Calculated properties

BaPt3Cu2 (P6/mmm)
functional: DFT (PBEsol)
resistivity times mean free path, ρλ (in the basal plane): 18.89 10⁻¹⁶ Ω m²
resistivity times mean free path, ρλ (along c): 22.54 10⁻¹⁶ Ω m²
Poisson's ratio (Hill average): 0.305
longitudinal speed of sound in a polycrystal: 4.195 km/s
transverse speed of sound in a polycrystal: 2.220 km/s
elastic Debye temperature: 284.1 K

Pt2Ru (P-3m1, #164)
functional: optB88-vdW
resistivity times mean free path, ρλ (in the basal plane): 4.573 10⁻¹⁶ Ω m²
resistivity times mean free path, ρλ (along c): 6.815 10⁻¹⁶ Ω m²

BaPt2Y (P4/mmm, #123)
functional: r2SCAN meta-GGA
resistivity times mean free path, ρλ (in the basal plane): 13.50 10⁻¹⁶ Ω m²
resistivity times mean free path, ρλ (along c): 24.01 10⁻¹⁶ Ω m²

IrRu2 (I4/mmm, #139), lattice fixed to that of IrPt2
functional: r2SCAN meta-GGA
resistivity times mean free path, ρλ (in the basal plane): 4.436 10⁻¹⁶ Ω m²
resistivity times mean free path, ρλ (along c): 5.894 10⁻¹⁶ Ω m²

CaMgSi (P6_3mc, #186)
functional: DFT (PBEsol)
resistivity times mean free path, ρλ (in the basal plane): 94.28 10⁻¹⁶ Ω m²
resistivity times mean free path, ρλ (along c): 116.4 10⁻¹⁶ Ω m²
Poisson's ratio (Hill average): 0.180
longitudinal speed of sound in a polycrystal: 6.623 km/s
transverse speed of sound in a polycrystal: 4.139 km/s
elastic Debye temperature: 483.2 K

CPSc2 (R-3m, #166)
functional: DFT (PBEsol)
resistivity times mean free path, ρλ (in the basal plane): 10.39 10⁻¹⁶ Ω m²
Poisson's ratio (Hill average): 0.286
longitudinal speed of sound in a polycrystal: 7.557 km/s
transverse speed of sound in a polycrystal: 4.139 km/s
elastic Debye temperature: 556.5 K

Au2Pd3Sr (P6/mmm, #191)
functional: DFT (PBEsol)
resistivity times mean free path, ρλ (in the basal plane): 17.79 10⁻¹⁶ Ω m²
resistivity times mean free path, ρλ (along c): 11.71 10⁻¹⁶ Ω m²
Poisson's ratio (Hill average): 0.319
longitudinal speed of sound in a polycrystal: 4.050 km/s
transverse speed of sound in a polycrystal: 2.088 km/s
elastic Debye temperature: 260.4 K

AgCu (R-3m), on the lattice of PtCu
functional: DFT (PBEsol)
resistivity times mean free path, ρλ (in the basal plane): 7.262 10⁻¹⁶ Ω m²
resistivity times mean free path, ρλ (along c): 7.622 10⁻¹⁶ Ω m²